Computed values

1. Mn2YGeC(100) surface in Cmcm, No. 63, 7.4 Å slab: r2SCAN density of states within about 0.2 eV of the Fermi energy 0.495 states/eV per atom, spin polarization near the Fermi level -4.50 %, max. atomic spin moment ms 2.499 μ_B
2. LuSH in P4/nmm, No. 129, point defect Vac_S^0, 24-atom host supercell, chemical potentials taken from the elemental phases: PET-OMat-S+D3(BJ) (machine-learned potential) E_f 4.54 eV
3. NbMoAs2 in P-6m2, (11-20) surface, 6.3 Å film: SevenNet-l3i5 (machine-learned potential) surface energy γ 0.84 J m-2
4. Zn3CdMgSe5 in Imm2, No. 44, point defect Vac_Se^0 (site 5 of 5), 30 atoms/cell: r2SCAN average outward displacement of the defect's nearest neighbors -0.056 Å, largest displacement of a host atom 0.800 Å
5. β-brass (ZnCu), (110) surface, 8.2 Å slab: PBEsol (remark: doubtful) density of states within about 0.2 eV of the Fermi energy 0.301 states/eV per atom
6. TiZrHfSe6, two-dimensional (2D) nanosheet: PBE lattice constant a 6.431 Å, thickness excluding van der Waals radii 3.130 Å
7. ZnK4P2(11-20) surface in R-3m, No. 166, 8.4 Å slab: HSE06@PBE ionization energy 3.24 eV
8. Au3AsS3 in R3c, No. 161: r2SCAN (remark: doubtful: it includes the strain energy of another functional's geometry) E_form -0.12 eV per atom
9. AlF3 in Pm-3m, neutral F vacancy, 32-atom cell, F-rich: BLYP (remark: doubtful: it includes the strain energy of another functional's geometry) E_f 6.80 eV
10. ordered InSe0.5S0.5 in P-3m1, No. 164: PBE+D3 computed E_gap 0.43 eV
11. HfGeO4 in Cmmm, No. 65: vdW-DF2 computed E_gap 1.52 eV
12. Al4CuRu in R-3m, No. 166: PBEsol (remark: without LO-TO splitting) top zone-centre optical mode 316 cm^-1
13. ZrHfSr2O6(100) surface in I4/m, No. 87, 8.6 Å slab: r2SCAN (remark: doubtful: it includes the strain energy of another functional's geometry) surface energy γ 1.36 J m-2
14. BiLi7O6 in R3, No. 146, point defect Cl_O (5-fold site), on 1 of 12 sublattice sites: PBE computed max. energy gap near EF 2.094 eV, computed E_gap (HOMO-LUMO) 0.000 eV
15. GaSc2N3 in I4/mmm, No. 139: PBEsol atomic volume 10.7 Å³/atom
16. ordered CdS0.8Se0.2 in Imm2, No. 44: PBEsol computed Eg (direct) 0.806 eV
17. ordered Sn0.75Ge0.25S2 in P2/m, No. 10, two-dimensional (2D) nanosheet, 2L: PBE+D3(BJ) (remark: doubtful) me* 0.51 mₑ
18. pyrite-type CdS2(001) surface in Pa-3, No. 205, 15.7 Å slab: PBEsol average nearest-neighbour interatomic distance 2.267 Å, slab thickness d between the centres of the outermost atoms 14.00 Å, smallest interatomic separation 2.080 Å
19. LiScCoH5 in P4/nmm, Hf substituting for Sc, 1 in 4: PBE lattice constant a 4.498 Å, c lattice constant 6.607 Å, average distance from the impurity site to the 8 nearest atoms 2.150 Å, volume change per atom 0.025 %
20. Sn3SSe5 in P31m, No. 157, two-dimensional (2D) nanosheet, 1L nanosheet: r²SCAN+D3(BJ) (remark: doubtful) EA 5.23 eV
21. ordered Ga0.25Al0.75N in Pm, No. 6, point defect O_N (site 2 of 4), on 1 of 16 sublattice sites: PBEsol ΔE_sub -0.33 eV
22. Nb4As3N in C2, No. 5: PET-MAD-S 1.6 (machine-learned potential) atomic volume 16.0 Å³/atom
23. Ta2YLuO8 in C2, No. 5: PBE0 computed max. energy gap near EF 6.526 eV, computed E_gap (HOMO-LUMO) 6.526 eV
24. MoWS4 in Cm, sheet, 1 layer: PBE+D3(BJ) average nearest-neighbour interatomic distance 2.405 Å, thickness excluding van der Waals radii 3.143 Å, lattice constant a 3.156 Å, b-axis length 5.468 Å
25. CdMgSSe(11-20) surface in P3m1, No. 156, 12.5 Å slab: PBE0@PBE computed E_gap 3.44 eV
26. TiVO4 in Cmmm, (010) surface, 6.6 Å film: vdW-DF2 magnetic moment 0.17 μB/atom
27. Ge3SSeTe(010) surface in Cm, No. 8, 4.0 Å slab: PBEsol ionization energy 5.06 eV
28. TaScBa2S6(11-20) surface in R-3, No. 148, 14.1 Å slab: PBE ionization energy 5.91 eV
29. Ti2N(001) surface in I41/amd, No. 141, 4.4 Å slab: PET-OMat-S (machine-learned potential) surface energy γ 1.71 J m-2
30. ordered In0.5Ga0.5N, thin film exposing the (11-20) face, about 8 Å thick, orientation given in the ordered crystal's axes, with bismuth in place of the outermost indium: HSE06@PBE computed E_gap 2.44 eV
31. AgAu3(010) surface in C2/m, No. 12, 4.3 Å slab: PBEsol average nearest-neighbour interatomic distance 2.794 Å, slab thickness d between the centres of the outermost atoms 2.809 Å, smallest interatomic separation 2.762 Å
32. MnTa4S8 in P63/mmc, No. 194, point defect Mn_Ta^0 (site 2 of 2), 26 atoms/cell: PBE average outward displacement of the defect's nearest neighbors -0.109 Å, largest displacement of a host atom 0.109 Å